First-principles data

With optB88-vdW//rev-vdW-DF2, we obtain for the reaction CH2NH2* → CH2NH* + H* on Al/Ru-terminated RuAl(110) (remark: not checked against measurements) a reaction energy with each species adsorbed separately of -0.36 eV.
With r²SCAN, we obtain for silicon on Co sites in the B20 CoSi(001) / Ti-terminated TiN(111) coincidence interface (Co-site antisite (most open site), one antisite atom every 1.15 nm², 6:15 lattice match of surface cells, rotated 0°, TiN under 1.5% and -2.4% strain) (remark: not checked against measurements; an idealized interface, with no sites tried inside the TiN; r2SCAN probably overstates its magnetism; the host has moments that may be an artifact; the interface was relaxed in a higher electronic state) a ΔE_seg from a substitutional site in bulk CoSi (negative = attractive) of -1.64 eV.
Calculations on the complex formed by a Ru monovacancy and N in an interstitial position (V(Ru)–N(i)) in orthorhombic ruthenium silicide (Ru2Si) (#62) (vacancy on the 4c Ru site whose nearest neighbor is Si at 2.44 Å, in a hole beside the vacant site) with r²SCAN (remark: not checked against measurements) yield a formation energy relative to the most stable N site in the extreme Ru-rich limit, where a native defect has zero formation energy of 1.00 eV, a formation energy relative to the most stable N site in the extreme Si-rich limit, where a native defect has zero formation energy of 0.31 eV and a formation energy relative to the most stable N site, at the midpoint of the chemical potential range of 0.66 eV.
Calculations on an O atom (bonded to 4 Zn at 1.93 to 2.07 Å) (the higher in coupling of 2 such) in amorphous In-Zn oxide (In:Zn = 1:3) (defect-free, quenched sample 5) with HSE06 on r2SCAN geometries (remark: such values missed their lab check; a learned potential made the glass) yield a ¹⁷O QCC (C_Q) of 2.06 MHz.
With r2SCAN+rVV10, we obtain for the band of the bend of OH bonded to Si (the lower in wavenumber of 2 such; 2 modes per cell) at the reacting site after the step O-H* + SiMe3(OEt) → O-SiMe2(OEt)* + CH4 on a-SiO2 surface at a coverage of 4.1 OH/nm² (in-plane cell area of 1.5 nm²) (remark: not checked against measurements; one small patch, and a learned potential made the glass; the product may have lower forms) an infrared intensity per cell for polarization perpendicular to the surface of 7.1 km/mol.
With HSE, we obtain for the complex formed by Ti on the Mg site and B on the Mg site (Ti(Mg)–B(Mg)) in cubic magnesia (#225) (charge -1, spin 1, about Cs symmetry, nucleus: O with 1 B at 1.35 Å, 4 Mg at 2.02 to 2.26 Å and 1 Ti at 2.28 Å, 2.28 Å from the atom with the most spin) a principal component of A(¹⁷O) with the smallest absolute value of -3.98 MHz, an intermediate-magnitude principal value of the ¹⁷O hyperfine tensor of -10.1 MHz, a principal component of A(¹⁷O) with the largest absolute value of -15.8 MHz and a core-polarization contribution to the ¹⁷O isotropic hyperfine coupling constant of 1.38 MHz.
Calculations on the reaction 1/2 S2(g) → S(surface) on rearranged bare C54-TiSi2(001) carrying 15.3 adsorbed S per nm² (surface area of 1.57 nm² per cell) with rev-vdW-DF2//r2SCAN+rVV10 (remark: not checked against measurements; a rebuilt layer, which a real surface needn't reach) yield a mean differential reaction energy over the range from zero to this coverage of -2.03 eV and an incremental reaction energy, averaged from 11.5 per nm² up to this coverage of -1.71 eV.
Calculations on substitutional Rh (Rh(Ge)) in germanium-I (most favourable atomic arrangement for each defect charge) with HSE yield a ΔEf (q = +1, EF = E_VBM) at a hydrostatic volume change ΔV/V0 = -1.5% of -28 meV, a ΔEf (q = +1, EF = E_VBM) at a hydrostatic volume change ΔV/V0 = +1.5% of 28 meV, a ΔEf at -2% biaxial strain in the (001) plane, lowest-energy defect orientation, q = +1, EF = E_VBM of 29 meV, a ΔEf at +2% biaxial strain in the (001) plane, lowest-energy defect orientation, q = +1, EF = E_VBM of 205 meV, an E_form(ε = -1%) − E_form(ε = 0), uniaxial σ ∥ [110], q = +1, EF = EV, lowest-energy orientation of 54 meV and an E_form(ε = +1%) − E_form(ε = 0), uniaxial σ ∥ [110], q = +1, EF = EV, lowest-energy orientation of 53 meV.
Calculations on the complex formed by H in an interstitial position and Cl on the Se site (H(i)–Cl(Se)) in 2H-tungsten(IV) selenide (2H phase, experimental lattice parameters, -1 charge state, Cs symmetry) with r²SCAN yield a mean separation of the defect's hydrogen atom from 2 neighbouring tungsten atoms of 1.815 Å and a total spin moment m_spin of 1 Bohr magnetons.
Calculations on gaseous Fe(acac)3 (name: tris(acetylacetonato)iron) with ωB97M-V//ωB97X-D3(BJ) yield an energy of the optimised anion relative to the vertically formed anion of -0.32 eV.
With r2SCAN on HSE06 geometries, we obtain for Mg on Si's site next to interstitial O in β-Si3N4 (P63/m) (charge -1, spin 1/2, about Cs symmetry, nucleus: Si with 4 N at 1.71 to 1.79 Å, 2.5 Å from the atom with the most spin, mean of 2 alike) an integrated spin magnetization in the atom's Voronoi volume of 0.008 electrons.
Calculations on Ca on the Si site (Ca(Si)) in tetragonal moly disilicide (#139) (Δμi ≤ 0 and vacancy E_f ≥ 0 as the only bounds on the rich limits, no limits from other compounds) with PBEsol on r2SCAN geometries (remark: not checked against measurements; may not be converged with the cell's size) yield a defect formation energy of dissolved Ca, Mo-rich chemical potentials, bulk Ca reference of 2.74 eV and a defect formation energy of dissolved Ca, Si-rich chemical potentials, bulk Ca reference of 3.64 eV.
With ωB97X-D3(BJ), we obtain for the transition state of the gas-phase ligand exchange PtH2(MeCp)(CH3) + AlH3 → PtH3(MeCp) + AlH2(CH3) (singlet path, step 2 of 2) an absolute frequency of the imaginary mode of 169 cm⁻¹, a r_Pt–Al (extra reactant–reactant bond) of 2.46 Å, an order of the additional platinum-aluminum bond between the two reacting species from Mayer analysis of 0.47, a d(H–Al) of the shorter extra bond linking the two reactants of 2.01 Å, a Mayer bond order of the shorter additional H-Al bond between the two reactants of 0.16 and a H–Al bond length for the longer additional bond between the two reactants of 2.14 Å.
Calculations on interstitial H near the interface of SiO2 on relaxed Si0.25Ge0.75(001) (on the a-SiO2 side, 1.2 Å from interface 2, bonds: 1 Ge at charge +1, 1 Si at charge -1) with HISS (remark: one site in one model; its rebonding leaves an atom further out short of a bond; its depth differs with its charge; the same calculation in HSE06 missed its lab check) yield an effective correlation energy U (negative for negative-U behavior), charge state 0 of -0.08 eV.
Calculations on the gas-phase ligand exchange PtH(MeCp)(CH3)2 + AlH3 → PtH2(MeCp)(CH3) + AlH2(CH3) with transition-state theory with Eckart tunneling on ωB97M-V//ωB97X-D3(BJ) (remark: not checked against measurements) yield a base-10 logarithm of the high-pressure-limit probability of reaction per collision at 100 °C of -9.5, a base-10 logarithm of the high-pressure-limit probability of reaction per collision at 200 °C of -8.5, a base-10 logarithm of the high-pressure-limit probability of reaction per collision at 300 °C of -7.9 and a base-10 logarithm of the high-pressure-limit probability of reaction per collision at 400 °C of -7.4.
Calculations on F on O's site next to La on Al's site in α-Al2O3 (R-3c) (charge 0, spin 1/2, about C1 symmetry, nucleus: O with 4 Al at 1.86 to 1.98 Å, 1.9 Å from the atom with the most spin) with HSE (remark: this charge is never the stable one) yield a principal component of A(¹⁷O) with the smallest absolute value of -55.7 MHz, an intermediate-magnitude principal value of the ¹⁷O hyperfine tensor of -55.8 MHz, a principal component of A(¹⁷O) with the largest absolute value of -68.6 MHz and a core-polarization contribution to the ¹⁷O isotropic hyperfine coupling constant of 2.23 MHz.
With HSE, we obtain for vacancy-assisted diffusion of substitutional Cl on O sites in cubic yttrium(III) oxide (path: the lowest for long-range travel, charge +1) (remark: a change of spin could lower the barrier; a rival form or path lies close; not checked against measurements) a pressure derivative of the migration barrier, dE_m/dP of 2.0 Å^3, a biaxial strain sensitivity of the activation energy for migration, (001) plane, tension positive, signed minimum over orientations of -88 meV/%, a dE_m/dε for in-plane biaxial strain, (001) plane (ε > 0 in tension, max. over orientations) of 50 meV/%, a (∂Em/∂ε)_min over orientations, uniaxial stress along [110], tension positive of -98 meV/% and a largest (most positive) strain coefficient of the migration energy among orientations, under uniaxial tension along [110] of 83 meV/%.
Calculations on B in an interstitial position (B(i)) in zinc-blende ZnS (#216) (in the lowest-energy configuration along its migration path) with DD-r2SCAN (remark: a rival form or path lies close; not checked against measurements) yield a charge-state +3 relaxation volume, Fermi level pinned to the valence band edge of 39.4 Å^3 and a relaxation volume for q = +3, EF at the CBM of 69.0 Å^3.
Calculations on In randomly substituted for Si in orthorhombic nickel monosilicide (#62) (Si-site fraction 6%, overall site fraction 3.1/100, no phonons, direction-averaged) with LDA + Kubo-Greenwood on PBEsol geometries (remark: the extrapolation to zero broadening is over 20% unsure) yield an electrical resistivity in the T → 0 limit of 11.3 μΩ cm and a specific residual resistivity of the defects ρ0/c of 3.6 μΩ cm per % of sites.
Calculations on a free-standing 2.9 nm thick (10-11) film of Ti (P63/mmc) (26 atomic layers, both faces Ti-terminated and cut 0.37 Å above the next layer, 300 K, current along [11-2-3]) with r²SCAN (remark: not checked against measurements; magnetic here, unlike the bulk, perhaps spuriously; functionals differ widely on its moments) yield a Sharvin conductance per unit width of 16.1 G₀/nm, a ballistic Landauer conductance per cross-sectional area G/A of 0.430 ×10¹⁵ S/m², a ballistic G/A as a fraction of the bulk value of 0.643, a bulk-normalized conductivity (CRTA, same τ as bulk) of 0.492 and a ratio of majority-spin to total ballistic conductance of 47 %.
With r2SCAN+rVV10//rev-vdW-DF2, we obtain for H2(ads) → 2 H(ads) on Ir(211) with 14.6 preadsorbed F atoms per nm² (in-plane cell area 1.09 nm²) (remark: the same calculation in rev-vdW-DF2 missed its lab check on clean surfaces' barriers; the layer has a lower arrangement that the search missed; the layer rearranges into a higher form than its reference, and a lower one may exist; getting through the layer probably has a higher barrier; the clean surface's value is doubtful; it binds differently on the clean surface; the top lies below the separated reactants or products) a coverage-induced shift of the transition-state energy from its clean-surface value, both relative to the gas phase of -0.18 eV.
Calculations on antipolar orthorhombic HfO2 (space group 61, Pbca) with Y occupying 12.5% of cation sites and compensating vacancies on 3.12% of O sites, dopant layers filling adjacent cation planes in turn along the polar phase's b axis (variable-cell relaxation to zero stress, Hf28Y4O62 supercell) with GGA-PBEsol (remark: not checked against measurements) yield a calculated band gap Eg (counting any defect levels) of 3.97 eV.
With LDA on r2SCAN+rVV10 geometries, we obtain for ferroelectric orthorhombic (Pca2_1) Hf0.5Zr0.5O2(001) sandwiched between short-circuited Si-terminated CoSi2(001) electrodes (8 cation planes thick, ordered alloy, fluorite-type CoSi2 strained to fit the film, abrupt single-domain model, polarization counted from cubic fluorite, with 1/2 O removed for each outermost cation at its top interface, polarized toward the top interface) (remark: not checked against measurements; the electrode is strained by up to 5.1%) an internal electric field along the film normal (positive along the polarization) of -0.7 MV/cm.
Calculations on an O atom (neighbours Ga at 1.84 Å (which has 4 O), Zn at 1.91 Å (3 O), Zn at 1.92 Å (4 O); 3.41 Å from the defect) at an O vacancy (charge +2; the missing O was bonded to 1 Ga and 3 Zn; nearest metals Zn at 2.3 Å, Zn at 2.8 Å, Zn at 3.3 Å, Zn at 3.3 Å and Zn at 3.6 Å) in a-GaZnO (Ga:Zn = 1:2) with r²SCAN (remark: not checked against measurements; a learned potential made the glass; includes a lasting rearrangement of the glass; without the cell's charged background, about 0.2 eV higher per unit of positive charge; with the core hole its sign may differ) yield a ΔEB(O 1s, initial state) with respect to the pristine-film O average of 0.28 eV and a defect-induced initial-state shift in the O 1s binding energy of the same atom of 0.59 eV.